Calculated properties

Within r²SCAN, BaCo2Ga2 [Fddd] is found to have an orbital-resolved DOS at E_F for Ba 5d (eV⁻¹ per Ba atom) of 0.13, an orbital-resolved DOS at E_F for Co 3d (eV⁻¹ per Co atom) of 0.28, an orbital-resolved DOS at E_F for Ga 4s (eV⁻¹ per Ga atom) of 0.008 and an orbital-resolved DOS at E_F for Ga 4p (eV⁻¹ per Ga atom) of 0.11. In₃IrBa₃ [#12] was studied in r²SCAN, where its orbital-resolved DOS at E_F for Ba 5d (eV⁻¹ per Ba atom) equals 0.46, its orbital-resolved DOS at E_F for Ir 5d (eV⁻¹ per Ir atom) equals 0.50, its orbital-resolved DOS at E_F for In 5s (eV⁻¹ per In atom) equals 0.040 and its orbital-resolved DOS at E_F for In 5p (eV⁻¹ per In atom) equals 0.63. schreibersite (NiFe₂P) was studied in r²SCAN, where its orbital-resolved DOS at E_F for Fe 3d (eV⁻¹ per Fe atom) equals 0.60, its orbital-resolved DOS at E_F for Ni 3d (eV⁻¹ per Ni atom) equals 0.40 and its orbital-resolved DOS at E_F for P 3p (eV⁻¹ per P atom) equals 0.19. Within r²SCAN, GaMg₇ [#139] is found to have an orbital-resolved DOS at E_F for Ga 4s (eV⁻¹ per Ga atom) of 0.050 and an orbital-resolved DOS at E_F for Ga 4p (eV⁻¹ per Ga atom) of 0.53.